crystal, system, method, remark, result
a-SiO₂ with a Nb₃Cr metal gate, -, r²SCAN, a learned potential made the glass, "effective gate work function φm,eff 3.943 eV; work function of the separated electrode 3.752 eV"
Sb in place of Si at the interface of NiSi(100) on Si(111), 1.3×10¹⁴ per cm², HSE06, an idealized interface; the same calculation in r2SCAN failed its lab check, ΦBn 0.44 eV; p-type SBH 0.71 eV